formula & space group & system & method & remark & result \\
\hline
As1 Ru1 Se1 & P2$_{1}$, No. 4 & As vacancy defect (Vac$_{\mathrm{As}}$), site 2a at 0.35 0.63 0.38 & r2SCAN with HSE06 band edges & further charges may be stable & transition level above valence band (0/-1) 0.91 eV; transition level below conduction band (0/-1) 0.78 eV \\
Bi1 Ga1 Mn1 O5 & Pbam, No. 55 & (100) surface plane, outermost layer BiO$_{2}$, subsurface GaO$_{2}$ & r2SCAN+U & - & moment within spheres of topmost atoms (Mn) 2.54 μB \\
Ba4 Bi2 O1 & I4mm, No. 107 & (112) surface plane, outermost layer half a layer of O, subsurface Bi & r2SCAN+rVV10 & - & mean surface energy 0.63 J/m²; mean tensile surface stress averaged over directions 0.0 N/m \\
La$_{0.35}$Y$_{0.65}$NbO$_{4}$ & C2/c, No. 15 & statistically disordered mixed crystal & r²SCAN & - & mixing energy 9.4 meV/atom; interaction parameter 0.248 eV per shared site; density 5.66 g/cm³; volume above Vegard's law 0.0 % \\
As4 Mg2 Si1 Sn1 & I$\bar{4}$, No. 82 & Sb on the Sn site (Sb$_{\mathrm{Sn}}$) & DD-RSH-CAM & - & transition level above valence band (+1/0) 1.58 eV; transition level below conduction band (+1/0) 0.49 eV; transition level above valence band (0/-1) 1.94 eV; transition level below conduction band (0/-1) 0.13 eV \\
β-gallium oxide & - & Ti–Be complex (Ti$_{\mathrm{Ga}}$–Be$_{\mathrm{Ga}}$) & r²SCAN & - & lowest energy found relative to the nearest pair (charge 0, 4.47 Å apart) 0.33 eV \\
tin selenohypodiphosphate & P2$_{1}$/c, No. 14 & S on the Se site (S$_{\mathrm{Se}}$), site 4e at 0.1 0.19 0.94, in the growth that favours it most & r2SCAN+rVV10 with HSE06 band edges & further charges may be stable & formation energy with Fermi level in mid gap -0.06 eV \\
YNi4As2 & P42/mnm & dilute Si solute & r²SCAN & it replaces As; with a chemical potential of -0.96 eV for the replaced atom & heat of solution from its element -1.04 eV \\
zincblende gallium phosphide & - & (100) surface plane, outermost layer half a layer of Ga, subsurface P & r²SCAN & - & outer atoms move out from slab middle (Ga) -1.06 Å \\
Ba3 Ir1 O6 Sr1 & R$\bar{3}$c, No. 167 & (02$\bar{2}$1) surface plane, outermost layer O, subsurface O, BaSrO (out of BaSrO$_{2}$) and O, from the bulk band edges & HSE06 & - & electron affinity 2.30 eV \\
barium tetrafluoroborate & C2/m, No. 12 & K on the Ba site (K$_{\mathrm{Ba}}$) & HSE06 & further charges may be stable & transition level above valence band (0/-1) 0.86 eV; transition level below conduction band (0/-1) 9.77 eV \\
wurtzite ZnTe & P63mc & Co on Zn's site & HSE06 & - & transition level above valence band (0/-1) 1.54 eV; transition level below conduction band (0/-1) 0.81 eV \\